Calculated properties

crystal  system  functional  remark  result
the gas-phase reaction La(iPrCp)3 → La(iPrCp)2 + iPrCp  -  a collision-limit estimate on ωB97M-V//PBE0-D3(BJ)  not checked against measurements  log10 of the upper-bound first-order rate constant (s⁻¹) in the high-pressure limit at 200 °C -27.1; log10 of the upper-bound first-order rate constant (s⁻¹) in the high-pressure limit at 300 °C -18.6; log10 of the upper-bound first-order rate constant (s⁻¹) in the high-pressure limit at 400 °C -12.6
Cl in place of one Rh atom 4.3 Å below the Al/Rh-terminated RhAl(110) surface  -  rev-vdW-DF2  -  height of Cl relative to the top atomic plane of the clean surface -3.72 Å; Δr(Cl) relative to the lattice site 0.62 Å; distance between Cl and the closest Al atom 2.39 Å; distance between Cl and the closest Rh atom 2.57 Å; Bader charge of the chlorine atom -0.98 e; maximal displacement magnitude among host atoms 0.25 Å
a-Al2O3 with an OH site density of 7.2 sites/nm²  reaction O-H* + Hf(NO3)4 → O-Hf(NO3)3* + HNO3, slab cell with a surface area of 1.11 nm²  ωB97M-V//r2SCAN+rVV10  not checked against measurements; one patch of a glass that a learned potential made; other bonds change too; the slab has a lower form  energy of the adsorbed products relative to the separated reactants -1.37 eV; reaction energy between isolated reactants and isolated products -0.69 eV; desorption energy of the gaseous by-product 0.69 eV
amorphous Ga2O3 (a-Ga2O3)  O atom (bonded to 3 Ga; 2.66 Å from the defect) at an O vacancy holding one H (charge +1; as H on metal; the missing O was bonded to 4 Ga; nearest metals Ga at 1.8 Å, Ga at 2.1 Å, Ga at 2.2 Å, Ga at 2.3 Å and Ga at 3.4 Å)  r2SCAN meta-GGA  not checked against measurements; a learned potential made the glass; without the cell's charged background, about 0.2 eV higher per unit of positive charge; with the core hole its sign may differ  O 1s binding energy shift in the initial-state approximation, relative to the O mean in the pristine film 0.36 eV; initial-state chemical shift of the O 1s XPS binding energy from the same atom's defect-free value -0.06 eV
an O vacancy near the interface of amorphous SiO2 on amorphous InGaZnO4 (model 2)  5.4 Å into the amorphous SiO2 from interface 1, total charge +1, reaction: Si-H-Si → Si-Si + H on a nearby anion  HISS  one path at one site in one model; not checked against measurements  forward activation energy 2.36 eV
amorphous InZnO_x (In/Zn = 5/1)  O atom (bonded to 3 In and 1 Zn at 2.08 to 2.37 Å), no defects, quench #1  HSE06 on r2SCAN geometries  such values missed their lab check; a learned potential made the glass  electric quadrupole coupling constant C_Q of the O-17 nucleus 1.27 MHz
surface-hydroxylated m-ZrO2(-111) (4.5 OH_br/nm²)  O atom (in C2H3O2; bonded to C, and to Zr of the surface) of reacted acetic acid (split into C2H3O2 (on Zr) and H (on O)), areal coverage of 0.75 per square nanometer  PBEsol ΔSCF on r2SCAN+rVV10 geometries  not checked against measurements; other products may be lower  EB(O 1s) − EB(O 1s, O bonded to C in AcOH gas) -1.79 eV
aqueous-phase hydrolysis of the Ga-As linkage by H3O⁺ in the Ga(OH)2(H2O)-AsH2 cluster representing GaAs  2 extra explicit H2O, [etchant] = 1 M, hydrolysis pathway  PBE0-D3(BJ)/SMD//B3LYP-D4  this method missed its lab check; in ωB97M-V/SMD it lies below a neighboring minimum, so is no barrier from that side; includes the metal's uptake of water; the metal may hold too few waters  relative free energy of TS2 at 25 °C (Ga-As cleavage, separated reactants taken as zero) 6.2 kJ/mol
RuCpEt(CO)2 adsorbed on TiN(111), with a full layer of O in the places of the next N  adsorbed without dissociation, 1.08/nm²  vdW-DF2  not checked against measurements; an idealized termination  E_slab+ads − E_slab − E_ads,free -0.60 eV
N2 on Cl/Rh(111) at an Cl precoverage of 7.0 atoms/nm²  lateral cell area: 1.01 nm²  optB88-vdW//rev-vdW-DF2  the same calculation in rev-vdW-DF2 missed its lab check on clean surfaces  chemisorption or physisorption energy (negative if bound) -0.15 eV
bare (0001) face of ruthenium  tetrakis(dimethylamido)hafnium adsorbed on a full inhibitor layer of trimethylamine (bound by NMe3 → C3H8N* + ½ H2; 3.2 per nm²), less one molecule per cell,, slab cell with a surface area of 1.57 nm²  transition-state theory on rev-vdW-DF2//r2SCAN+rVV10  not checked against measurements; with estimated vibrations  activation energy for molecular desorption from the Arrhenius equation at 250 °C 0.75 eV; log10 k_des (k_des in s⁻¹) for desorption of the intact molecule at 150 °C 10.1; log10 k_des (k_des in s⁻¹) for desorption of the intact molecule at 250 °C 11.8; log10 k_des (k_des in s⁻¹) for desorption of the intact molecule at 350 °C 13.0
a-HfO2 with an OH site density of 6.7 sites/nm²  reaction C2H3O2* + H2 → AcOH + H* at a full inhibitor layer of acetic acid (bound by AcOH + OH* → C2H3O2* + H2O; 6.7 per nm²), slab cell with a surface area of 1.19 nm²  r2SCAN+rVV10  this method missed its lab check on layers' densities and losses; an approximate top, which may be no true saddle; an unconfirmed saddle; one patch of a glass that a learned potential made  barrier height measured from the adsorbed state 2.09 eV; TS energy relative to separated reactants 2.00 eV
bare W(110)  reaction Hf(NEtMe)4 → C12H31HfN4* + H* (by C-H scission; Hf(NEtMe)4 = tetrakis(ethylmethylamido)hafnium) at a full inhibitor layer of aniline (bound by aniline → C6H6N* + ½ H2; 2.0 per nm²), 1.48 nm² cell, gas at 10 Pa  transition-state theory on r2SCAN+rVV10  not checked against measurements; an unconfirmed saddle; with estimated vibrations  Arrhenius Ea of the reaction from the adsorbed state at 250 °C 0.31 eV; base-10 logarithm of the Arrhenius A factor for reaction from the adsorbed precursor state in s⁻¹ at 250 °C 9.4; base-10 logarithm of the unimolecular rate constant from the adsorbed state in s⁻¹ at 250 °C 6.4; log10 of the rate constant of the reverse reaction in s⁻¹ at 250 °C 5.1; base-10 logarithm of the reactive sticking coefficient, 250 °C -3.9
product adduct in the gas-phase ligand-exchange reaction of PtF6 with BH3 to give PtHF5 and BH2F  in the S = 1 spin state  ωB97X-D3(BJ)  -  entropy relative to the separated reactants at 298 K and 1 bar -110.6 J/(mol K); length of the additional F-B bond between the two reactants 1.60 Å; Mayer bond order for the additional inter-reactant F-B bond 0.52; Hirshfeld charge of the first reactant fragment -0.05 e; net spin population on the first reactant fragment 1.92
Al atom inserted into amorphous Ta40W35Si25  initially placed in the largest voids and relaxed, averaged over sites  r2SCAN meta-GGA  a learned potential made the glass  q_Bader(Al) at the energy minimum 1.34 e; atoms-in-molecules (AIM) volume of Al at its stable site 8.1 Å3; magnetic moment of Al at its equilibrium site 0.0 μB; nearest-neighbor distance of Al in the relaxed structure 2.37 Å
rock-salt MgO with 8 Be for Mg in 16 formula units  lowest arrangement found, stress-free, space group P1, pseudocubic axes a ≤ b ≤ c  DFT-LDA  not checked against measurements; the rock-salt cell is probably only metastable; the rock-salt cell is far from its ideal form  unit-cell dimension a 3.888 Å; lattice constant b 4.259 Å; unit-cell dimension c 4.306 Å; Vf.u. 17.81 Å3; largest departure of a unit-cell angle from 90° 1.5 deg